Simulation summary

At the CCSD(T)//ωB97X-D3(BJ) level, the abstraction Ga(CH3)3(g) + H(g) → Ga(CH2)(CH3)2(g) + H2(g) (remark: the same calculation in ωB97M-V missed its lab check on activation energies; its basis overbinds saddles with such heavy atoms, so the barrier is probably too low) shows an activation enthalpy at 298 K relative to the separated reactants on the doublet surface of 31.0 kJ mol⁻¹.

At the CCSD(T)//PBE0-D3(BJ) level, the gas-phase reaction SeH(NiPr2) → SeH(NHiPr) + propene (remark: not checked against measurements) shows an enthalpy of activation at 298 K (one step) of 259.1 kJ mol⁻¹.

According to PBE0-D3(BJ), the gas-phase reaction As(NMe2)3 + H2O → As(NMe2)2(OH) + HNMe2 (remark: not checked against measurements; the barrier from the reactants' complex may be much higher) has a ΔH‡ (298 K), one step, relative to separated reactants of 66.5 kJ mol⁻¹ and a ΔS_act at 298 K, 1 bar (one step, reactants at infinite separation) of -157 J/(mol K).

At the optB88-vdW//PBE0-D3(BJ) level, the gas-phase reaction Ta(N(CH3)2)5 → Ta(CH3NCH2)(N(CH3)2)3 + HN(CH3)2 (remark: the same calculation in ωB97M-V missed its lab check on main-group barriers) shows an activation enthalpy at 298 K (one step) of 130.0 kJ mol⁻¹.

At the PBE0-D3(BJ) level, the gas-phase reaction InMe2(NHtBu) → InMe2(NH2) + Me2C=CH2 (remark: not checked against measurements) shows an enthalpy of activation at 298 K (one step) of 260.4 kJ mol⁻¹ and a ΔS‡ (298 K, 1 bar), one step of 5 J/(mol K).

At the r2SCAN-D4//ωB97X-D3(BJ) level, the gas-phase abstraction Si(CH3)3(N(CH3)2) + OH → Si(CH2)(CH3)2(N(CH3)2) + H2O (remark: the same calculation in ωB97M-V missed its lab check on activation energies) shows an activation enthalpy at 298 K relative to the separated reactants on the doublet surface of -33.7 kJ mol⁻¹.

According to PBE0-D3(BJ)//ωB97X-D3(BJ), the gas-phase reaction MoF6 + Si(NH2)(OSiH3)3 → Mo(NHSi(OSiH3)3)F5 + HF (second reactant: a molecular model of an amino group on oxide; surface modeled: silicon oxynitride) (remark: not checked against measurements) has a 298 K activation enthalpy for the singlet channel measured from the separated-reactant asymptote of 61.2 kJ mol⁻¹.

According to PW6B95-D3(BJ)//ωB97X-D3(BJ), the gas-phase reaction Hf(CH3O)3Cp + SiH3NHSiH3 → Hf(N(SiH3)2)(CH3O)3 + CpH (second reactant: a molecular model of an imide bridge; surface modeled: silicon nitride) (remark: not checked against measurements) has a 298 K activation enthalpy for the singlet channel measured from the separated-reactant asymptote of 96.2 kJ mol⁻¹.

According to r2SCAN-D4//ωB97X-D3(BJ), gas-phase silyl group transfer between TiCl4 and SiH4 producing Ti(SiH3)Cl3 and HCl (remark: not checked against measurements) has a 298 K activation enthalpy for the singlet channel measured from the separated-reactant asymptote of 179.6 kJ mol⁻¹.

According to ωB97M-V//ωB97X-D3(BJ), the gas-phase reaction Mo(CO)5 + Si(OH)(OSiH3)3 → MoH(OSi(OSiH3)3)(CO)5 (second reactant: a molecular model of a lone silanol; surface modeled: silica) (remark: not checked against measurements) has a 298 K activation enthalpy for the singlet channel measured from the separated-reactant asymptote of 61.2 kJ mol⁻¹.

According to PW6B95-D3(BJ)//ωB97X-D3(BJ), the gas-phase addition reaction of MoOCl4 with NH3 giving Mo(NH2)(OH)Cl4 (remark: not checked against measurements) has a 298 K activation enthalpy for the singlet channel measured from the separated-reactant asymptote of 145.6 kJ mol⁻¹.

According to CCSD(T)//PBE0-D3(BJ), the gas-phase reaction SiH3(NEt2) + HF → SiH2F(NEt2) + H2 (remark: not checked against measurements; the barrier from the reactants' complex may be much higher) has a ΔH‡ (298 K), one step, relative to separated reactants of 105.0 kJ mol⁻¹.

At the ωB97M(2)//PBE0-D3(BJ) level, the gas-phase reaction ZnMe(NiPr2) → ZnMe(NHiPr) + propene (remark: not checked against measurements) shows an enthalpy of activation at 298 K (one step) of 260.8 kJ mol⁻¹.

According to ωB97M-V//ωB97X-D3(BJ), the gas-phase reaction Hf(CH3CH(CH3)O)4 + SiH3OH → Hf(CH3CH(CH3)O)3(OSiH3) + CH3CH(CH3)OH (second reactant: a molecular model of a lone silanol, in its smallest model; surface modeled: silica) (remark: not checked against measurements; the saddle lies below the separated products) has a 298 K activation enthalpy for the singlet channel measured from the separated-reactant asymptote of -44.1 kJ mol⁻¹.

According to PBE0-D3(BJ)//ωB97X-D3(BJ), the gas-phase protolysis Rh(C2H4)2Cp + N2H4 → Rh(NH2NH)(C2H4)2 + CpH (remark: the same calculation in ωB97M-V missed its lab check on activation energies) has a 298 K activation enthalpy for the singlet channel measured from the separated-reactant asymptote of 124.7 kJ mol⁻¹.

According to CCSD(T)//PBE0-D3(BJ), the gas-phase reaction SiH3(CH2Ph) → SiH2 + toluene (remark: the same calculation in ωB97M-V missed its lab check) has an enthalpy of activation at 298 K (one step) of 283.0 kJ mol⁻¹.

According to r2SCAN-D4//ωB97X-D3(BJ), the gas-phase reaction Mo(MeCp)(CO)2(NO) + SiH(NH2)3 → MoH(CO)2(NO) + Si(NH2)3(cyclo[C(CH3)CHCHCHCH]) (second reactant: a molecular model of a hydride on nitride; surface modeled: silicon nitride) (remark: not checked against measurements; the saddle lies below the separated products; another of the model's groups binds in the highest saddle, which may lie too low) has a 298 K activation enthalpy for the singlet channel measured from the separated-reactant asymptote of 135.3 kJ mol⁻¹.

According to optB88-vdW//PBE0-D3(BJ), the gas-phase reaction Al(N(CH3)2)I2 → AlHI2 + CH3NCH2 (remark: the same calculation in ωB97M-V missed its lab check on main-group barriers; the saddle lies below the separated products) has an activation enthalpy at 298 K (one step) of 144.9 kJ mol⁻¹.

According to CCSD(T)//PBE0-D3(BJ), the gas-phase reaction BCl3 + HF → BFCl2 + HCl (remark: not checked against measurements; the barrier from the reactants' complex may be much higher) has a ΔH‡ (298 K), one step, relative to separated reactants of 69.2 kJ mol⁻¹.

At the ωB97M(2)//PBE0-D3(BJ) level, the gas-phase reaction Sn(iPr)(NMe2)3 + HF → Sn(iPr)F(NMe2)2 + HNMe2 (remark: not checked against measurements; the reactants first form a complex; the barrier from the reactants' complex may be much higher) shows a ΔH‡ (298 K), one step, relative to separated reactants of -60.5 kJ mol⁻¹.

According to CCSD(T)//PBE0-D3(BJ), the gas-phase reaction RhCl3 + SiH4 → RhHCl2 + SiH3Cl (remark: not checked against measurements; a ground state's spin is unsure; the reactants first form a complex; the products need a change of spin; a lower saddle may have been missed; oxidative addition wasn't searched) has a ΔH‡ (298 K), one step, relative to separated reactants of -67.9 kJ mol⁻¹.

At the PBE0-D3(BJ)//ωB97X-D3(BJ) level, the homogeneous gas reaction in which SiH2Cl2 and Al(CH3)3 swap ligands to yield SiHCl2CH3 and AlH(CH3)2 (remark: not checked against measurements) shows a 298 K activation enthalpy for the singlet channel measured from the separated-reactant asymptote of 46.7 kJ mol⁻¹.

At the ωB97M-V//PBE0-D3(BJ) level, the gas-phase reaction POCl3 + HF → POFCl2 + HCl (remark: not checked against measurements; the barrier from the reactants' complex may be much higher) shows a ΔH‡ (298 K), one step, relative to separated reactants of 192.7 kJ mol⁻¹, a Δ‡G (one step, 298 K, 1 bar, from separated reactants) of 231 kJ mol⁻¹, a Δ‡G (one step, 500 K, 1 bar, from separated reactants) of 259 kJ mol⁻¹ and a Δ‡G (one step, 700 K, 1 bar, from separated reactants) of 286 kJ mol⁻¹.

According to r2SCAN-D4//ωB97X-D3(BJ), the gas-phase ligand exchange Ni(CH2CHCH2)Cp + SiH2Cl2 → NiCpCl + SiH2ClCH2CHCH2 (remark: not checked against measurements; spin-contaminated; part of the path wasn't followed, so the barrier may be higher) has a 298 K activation enthalpy for the singlet channel measured from the separated-reactant asymptote of 107.3 kJ mol⁻¹.